HSE06 on r2SCAN geometries run on InAs (F-43m), in uniaxial strain normal to (111), lateral lattice held (remark: on a coarse k-mesh that may miss the band edges) finished: Eg at the highest stress reached with r2SCAN = 0.00 eV
DFT-r2SCAN run on aluminum arsenide (F-43m), uniaxial tension along [100] superimposed on a constant hydrostatic tensile stress of 2 GPa, other stress components relaxed, stress and strain relative to the hydrostatic state (remark: on a k-mesh that may miss the band edges) finished: theoretical Eg at 27.5% strain in tension = 0.00 eV, theoretical Eg at 30% strain in tension = 0.00 eV, theoretical Eg at 32.5% strain in tension = 0.00 eV, theoretical Eg at 35% strain in tension = 0.00 eV, theoretical Eg at 37.5% strain in tension = 0.00 eV, theoretical Eg at 40% strain in tension = 0.00 eV
DFT-r2SCAN run on titania (I41/amd), anatase, (001)[010] shear, remaining stresses relaxed to zero (remark: on a k-mesh that may miss the band edges; past the first instability in r2SCAN) finished: theoretical band-gap energy under 21% shear deformation = 3.11 eV, theoretical band-gap energy under 24.5% shear deformation = 3.11 eV, theoretical band-gap energy under 26.2% shear deformation = 3.13 eV, theoretical band-gap energy under 28% shear deformation = 3.14 eV
DFT-r2SCAN run on SrF2 (Fm-3m), fluorite-type structure, in tension along [100], other stresses relaxed (remark: on a k-mesh that may miss the band edges; past the first instability in r2SCAN) finished: theoretical Eg at 17.5% strain in tension = 6.10 eV, theoretical Eg at 20% strain in tension = 5.82 eV, theoretical Eg at 22.5% strain in tension = 5.53 eV, theoretical Eg at 25% strain in tension = 5.25 eV, theoretical Eg at 27.5% strain in tension = 4.96 eV, theoretical Eg at 30% strain in tension = 4.68 eV
HSE06 on r2SCAN geometries run on silicon carbide (P63mc), wurtzite phase, under pure shear stress on the (0001) plane in the [1-100] direction (remark: on a coarse k-mesh that may miss the band edges) finished: Eg at the highest stress reached with r2SCAN = 1.21 eV
HSE06 on r2SCAN geometries run on cadmium telluride (F-43m), under (110)[1-10] shear, all other stress components relaxed (remark: past the first instability in r2SCAN; on a coarse k-mesh that may miss the band edges) finished: Eg at the highest stress reached with r2SCAN = 0.00 eV
DFT-r2SCAN run on GaSb (F-43m), in shear on (001) along [100], other stresses relaxed (remark: on a coarse k-mesh that may miss the band edges) finished: Eg at the highest stress reached with r2SCAN = 0.00 eV
DFT-r2SCAN run on cadmium selenide (P63mc), wurtzite-type, stretched along [10-10] with transverse and shear stresses relaxed to zero (remark: on a k-mesh that may miss the band edges) finished: theoretical Eg at 0% strain in tension = 1.09 eV, theoretical Eg at 1% strain in tension = 1.07 eV, theoretical Eg at 2.5% strain in tension = 1.02 eV, theoretical Eg at 5% strain in tension = 0.95 eV, theoretical Eg at 7.5% strain in tension = 0.86 eV, theoretical Eg at 10% strain in tension = 0.76 eV
DFT-r2SCAN run on ZnSe (F-43m), in tension along [111], other stresses relaxed (remark: on a k-mesh that may miss the band edges) finished: theoretical Eg at 0% strain in tension = 1.85 eV, theoretical Eg at 1% strain in tension = 1.80 eV, theoretical Eg at 2.5% strain in tension = 1.71 eV, theoretical Eg at 5% strain in tension = 1.55 eV, theoretical Eg at 7.5% strain in tension = 1.37 eV, theoretical Eg at 10% strain in tension = 1.20 eV
DFT-r2SCAN run on beryllium selenide (F-43m), under [111] uniaxial tensile stress (remark: on a k-mesh that may miss the band edges) finished: theoretical Eg at 12.5% strain in tension = 3.02 eV, theoretical Eg at 13.8% strain in tension = 3.07 eV, theoretical Eg at 15% strain in tension = 3.04 eV
DFT-r2SCAN run on aluminum nitride (P63mc), decohesion at a (10-10) layer of cadmium atoms substituting for aluminum, wurtzite, 1.62 Cd atoms/nm² (1 per 4 primitive surface cells), charge-neutral supercell, cleaved across an interlayer spacing of 1.79 Å, both faces terminated by Al and N (remark: on a k-mesh that may miss the band edges) finished: theoretical bandgap at a rigid opening displacement of 0.25 Å = 0.40 eV, theoretical bandgap at a rigid opening displacement of 0.45 Å = 0.50 eV, theoretical bandgap at a rigid opening displacement of 0.65 Å = 0.47 eV, theoretical bandgap at a rigid opening displacement of 0.9 Å = 0.40 eV, theoretical bandgap at a rigid opening displacement of 1.4 Å = 0.30 eV, theoretical bandgap at a rigid opening displacement of 2.2 Å = 0.34 eV
DFT-r2SCAN run on germanium (Fd-3m), decohesion at a (111) layer of tin atoms substituting for germanium, Γ_Sn = 1.79 nm⁻² (1 per 4 primitive 2D cells), cell charge q = 0, cleaved between atomic planes spaced by 2.46 Å (remark: on a k-mesh that may miss the band edges) finished: theoretical bandgap at a rigid opening displacement of 2.2 Å = 0.00 eV